Simulation summary

Crystal  System  Method  Remark  (+2/0) charge transition level above the a-In2O3 VBM [eV]
O_i near the a-HfO2/a-In2O3 interface  1.7 Å into the amorphous HfO2 from interface 2, bonded to 2 In + 1 O at charge +2, bonded to 2 Hf + 1 In at charge -2  TASK  one site in one model; not converged with the cell's size; its depth differs with its charge; the same calculation in HSE06 missed its lab check  0.70